Within HSE06 on r2SCAN geometries, a Ga atom (bonded to 4 O; 3.93 Å from the defect) at an O vacancy holding two H (charge +2; as one H on metal and a hydroxyl; the missing O was bonded to 2 Ga and 1 Zn; nearest metals Ga at 1.7 Å, Zn at 1.9 Å, Ga at 2.5 Å, Ga at 3.1 Å and In at 3.5 Å) in amorphous indium gallium zinc oxide with an atomic ratio of In:Ga:Zn = 1:3:2 (remark: such values missed their lab check; a learned potential made the glass) is found to have a quadrupole coupling C_Q of ⁷¹Ga of 17.1 MHz. A Ga atom (bonded to 4 O; 3.81 Å from the defect) at an O vacancy holding one H (charge +1; as H on metal; the missing O was bonded to 3 Ga; nearest metals Ga at 1.8 Å, Ga at 1.8 Å, Ga at 2.6 Å, Ga at 3.1 Å and Ga at 3.4 Å) in a-Ga2O3 was studied in HSE06 on r2SCAN geometries (remark: such values missed their lab check; a learned potential made the glass), where its quadrupole coupling C_Q of ⁷¹Ga equals -14.7 MHz.